Calculated properties

| formula | system | functional | remark | defect transition level (0/-2) above EV of In₀.₅Ga₀.₅As [eV] |
|---|---|---|---|---|
| interstitial O near the interface of Al2O3 on cation-terminated In0.5Ga0.5As(001) | 0.8 Å into the In0.5Ga0.5As from interface 2, the lower cation-terminated (001) face of In0.5Ga0.5As against Al2O3, bonded to 1 As + 1 In at charge 0, bonded to 1 Ga + 2 In at charge -2 | TASK | one site in one model; the same calculation in HSE06 missed its lab check | 0.69 |